At the r2SCAN level, BaSnTeO6 (P312) shows an atomic volume of 15.9 Å³ per atom.

At the r2SCAN level, SrAu2 (Imma) shows a magnetic moment of 0.00 μB/atom.